First-principles data

Within HSE, Ru3Pt2Ni (P4/mmm) ((100) in-plane biaxial strain of +1.5%, no out-of-plane cell relaxation) is found to have a theoretical band gap of 0.00 eV.